Calculated properties

With r²SCAN, we obtain for the (10-12) surface of La2LuSe3 (P-3m1) a work function φ of 2.5 eV.
With r²SCAN, we obtain for a NbNiGe$_{2}$(1 0 3) slab (P4/nmm) a work function φ of 4.5 eV.
Calculations on a Ta$_{6}$Zn$_{7}$(01$\bar{1}$8) slab (R$\bar{3}$m) with r²SCAN yield a work function φ of 4.4 eV.
With r²SCAN, we obtain for a TaRhP(0 1 2) slab (Pnma) a work function φ of 4.4 eV.
With r²SCAN, we obtain for a Fe$_{5}$C$_{2}$(1 0 0) slab (C2/c) a work function φ of 4.2 eV.
With r²SCAN, we obtain for the (0001) surface of Sc4HfN4 (R-3m) a work function φ of 4.5 eV.
With r²SCAN, we obtain for a Hf$_{6}$CN$_{2}$(10$\bar{1}$0) slab (P$\bar{3}$1m) a work function φ of 3.3 eV.
With r2SCAN+rVV10, we obtain for a ZrSBr(0 0 1) slab (Pmmn) a work function φ of 5.0 eV.
With r2SCAN+rVV10, we obtain for a Co$_{3}$InSn$_{2}$(30$\bar{3}$1) slab (P6/mmm) a work function φ of 4.5 eV.
With r²SCAN, we obtain for a MgPd$_{2}$(0 1 3) slab (Pnma) a work function φ of 4.4 eV.
With DFT-LDA, we obtain for a Rb$_{3}$Ga$_{2}$As$_{2}$(0 0 1) slab (Immm) a work function φ of 1.7 eV.
Calculations on a EuRuB$_{4}$(0 1 0) slab (Pbam) with r²SCAN yield a work function φ of 3.5 eV.
With r²SCAN, we obtain for an AgCr$_{2}$Te$_{4}$(3 1 1) slab (Fd$\bar{3}$m) a work function φ of 5.1 eV.
With GGA-PBEsol, we obtain for an Y$_{4}$Pd$_{3}$Ga$_{16}$(1 1 1) slab (P4/mmm) a work function φ of 3.9 eV.
Calculations on a tungsten tetraboride(10$\bar{1}$0) slab (P6$_{3}$/mmc) with r²SCAN yield a work function φ of 5.4 eV.
Calculations on an Ag$_{2}$NiF$_{6}$(1 1 0) slab (P4$_{2}$/mnm) with r²SCAN yield a work function φ of 7.2 eV.
With r²SCAN, we obtain for a Sc$_{4}$CoPt(1 0 1) slab (I422) a work function φ of 3.0 eV.
With r2SCAN+rVV10, we obtain for a HgGe$_{2}$Sb$_{2}$(10$\bar{1}$1) slab (R$\bar{3}$m) a work function φ of 4.6 eV.
With r²SCAN, we obtain for a Pr$_{2}$Pt$_{4}$Al$_{3}$(0 2 1) slab (Cmce) a work function φ of 3.3 eV.
With r2SCAN+rVV10, we obtain for a CaLa$_{2}$Sb$_{2}$(3 1 0) slab (P4/mbm) a work function φ of 3.4 eV.
Calculations on a Heusler Pd$_{2}$MnAl(3 3 1) slab (Fm$\bar{3}$m) with r²SCAN yield a work function φ of 4.3 eV.
Calculations on the (201) surface of La4N3F (Cmmm) with r²SCAN yield a work function φ of 2.1 eV.
Calculations on a ZnAl$_{3}$(1 1 1) slab (Pm$\bar{3}$m) with r²SCAN yield a work function φ of 4.0 eV.
Calculations on a Li$_{2}$Ni$_{3}$Zn$_{4}$(0001) slab (P$\bar{3}$m1) (non-spin-polarized) with r²SCAN yield a work function φ of 2.7 eV.